{"formula": "bixbyite In2O3", "sg": "Ia-3", "case": "V on In's site, C2-symmetric In site, charge +2", "xc": "DFT-HSE06", "V–O distance to the 2 nearest O neighbors [Å]": 1.77, "k_stretch(V–O) for the 2 nearest O atoms [eV/Å²]": 12.7, "distance from V to each of its 3rd to 4th closest O neighbors [Å]": 1.81, "radial force constant per pair for the 3rd to 4th shortest V–O distances [eV/Å²]": 9.3, "5th to 6th shortest V–O interatomic distance [Å]": 2.28, "radial spring constant between vanadium and the 5th to 6th closest oxygen atoms [eV/Å²]": -2.5}